Simulation summary

Task: estimate the DFT-PBEsol result for Ti2PdFeZn2In2 (space group P-4m2).
Answer: bulk modulus 127 GPa

Q: What does PET-OMat-S+D3(BJ) (machine-learned potential) give for monoclinic In3GaTe2Se2 (space group #8)?
A: The bulk modulus is 24 GPa.

Q: What does SevenNet-l3i5 (machine-learned potential) give for MgNbRuNi (space group F-43m)?
A: The bulk modulus is 174 GPa.

Q: What does DFT-HSE06 give for HfZr4 (space group I4/m)?
A: The bulk modulus is 92 GPa.

Q: What does DFT-PBEsol give for cubic KPN2 (space group #227)?
A: The bulk modulus is 176 GPa.

Task: estimate the PET-OMAD-S (machine-learned potential) result for orthorhombic SrCaMgBiSb (space group #36).
Answer: bulk modulus 34 GPa

Q: What does DFT-HSE06 give for tetragonal zirconium niobium silicide (ZrNb2Si2) (space group #127)?
A: The bulk modulus is 189 GPa.

Q: What does DFT-PBEsol give for cubic strontium iron hydride (Sr2FeH6) (space group #225)?
A: The bulk modulus is 55 GPa.